Computed values

Task: estimate the r²SCAN result for Sc5Co2In4 in Pbam.
Answer: shear elastic modulus 52 GPa and E 130 GPa

Q: What does r²SCAN give for fluorite EuF2?
A: The shear elastic modulus is 33 GPa and the E is 87 GPa.
In experiments on it, the shear modulus is 30.79 GPa (fluorite, single crystal, 300 K, Hill average of single-crystal constants, ultrasonic pulse).

Q: What does GGA-PBEsol give for hexagonal WSi2 in P6222?
A: The shear elastic modulus is 158 GPa and the E is 388 GPa.
In the lab, WSi2 (I4/mmm) shows a shear modulus of 204 GPa and a Young's modulus of 468 GPa.

Task: estimate the r²SCAN+rVV10 result for Hf3NZn in Pm-3m.
Answer: shear elastic modulus 75 GPa and E 196 GPa

Q: What does r²SCAN give for B11 AgZr?
A: The shear elastic modulus is 51 GPa and the E is 133 GPa.

Task: estimate the r²SCAN+rVV10 result for AgHfRbSe3 in P2_1/m.
Answer: shear elastic modulus 16 GPa and E 41 GPa

Q: What does r²SCAN give for beta-AlGaO3?
A: The shear elastic modulus is 94 GPa and the E is 244 GPa.

Task: estimate the r²SCAN result for MnP-type PRu.
Answer: shear elastic modulus 101 GPa and E 261 GPa

Q: What does r²SCAN+U give for Ag2MnNiO4 in P2/c?
A: The shear elastic modulus is 43 GPa and the E is 118 GPa.

Q: What does r²SCAN give for BeSe in P6_3/mmc?
A: The shear elastic modulus is 21 GPa and the E is 60 GPa.

Task: estimate the r²SCAN+rVV10 result for Al3Ru2 in I4/mmm.
Answer: shear elastic modulus 124 GPa and E 307 GPa

Task: estimate the r²SCAN+rVV10 result for Ca3AlAs3 in Pnma.
Answer: shear elastic modulus 34 GPa and E 85 GPa

Q: What does r²SCAN give for BaFeN2 in Cmce?
A: The shear elastic modulus is 25 GPa and the E is 68 GPa.

Task: estimate the DFT-LDA result for Ge2Pt in Pnnm.
Answer: shear elastic modulus 61 GPa and E 160 GPa

Task: estimate the r²SCAN+U result for orthorhombic CuO2Sr.
Answer: shear elastic modulus 48 GPa and E 125 GPa

Q: What does r²SCAN give for NbTc2Ti in Fm-3m?
A: The shear elastic modulus is 100 GPa and the E is 262 GPa.

Q: What does r²SCAN give for Na2UTeO7 in Imma?
A: The shear elastic modulus is 32 GPa and the E is 86 GPa.

Q: What does r²SCAN+U give for Fe3Si2O8 in P21/c?
A: The shear elastic modulus is 68 GPa and the E is 175 GPa.

Task: estimate the r²SCAN+rVV10 result for RbCu2TaTe4 in Ama2.
Answer: shear elastic modulus 9 GPa and E 25 GPa

Task: estimate the r²SCAN+U result for BaCrF7Mg in P2_1/c.
Answer: shear elastic modulus 34 GPa and E 87 GPa

Task: estimate the GGA-PBEsol result for As2SSc3 in Immm.
Answer: shear elastic modulus 65 GPa and E 159 GPa

Q: What does r²SCAN+U give for Ba2O7V2 in P-1?
A: The shear elastic modulus is 21 GPa and the E is 56 GPa.

Q: What does r²SCAN give for ScRh3 in Pm-3m?
A: The shear elastic modulus is 92 GPa and the E is 240 GPa.

Task: estimate the r²SCAN result for thortveitite-type As2Ca2O7 in C2/m.
Answer: shear elastic modulus 39 GPa and E 102 GPa

Task: estimate the r²SCAN result for HfPTa2 in Cmcm.
Answer: shear elastic modulus 108 GPa and E 275 GPa

Q: What does r²SCAN give for GaN2Sc in Pmc2_1?
A: The shear elastic modulus is 55 GPa and the E is 148 GPa.

Task: estimate the r²SCAN result for Cr4CuGaTe8 in F-43m.
Answer: shear elastic modulus 28 GPa and E 73 GPa

Task: estimate the r²SCAN result for Ir7Mg in Fm-3m.
Answer: shear elastic modulus 186 GPa and E 468 GPa

Task: estimate the r²SCAN result for CdCuPr in P-62m.
Answer: shear elastic modulus 22 GPa and E 60 GPa

Q: What does r²SCAN+D4 give for Al2GaTe3 in C2/m?
A: The shear elastic modulus is 13 GPa and the E is 31 GPa.

Q: What does r²SCAN give for In3Mg2Y in P4/mmm?
A: The shear elastic modulus is 34 GPa and the E is 84 GPa.

Q: What does r²SCAN+U give for Y2W2O7 in I41/a?
A: The shear elastic modulus is 91 GPa and the E is 238 GPa.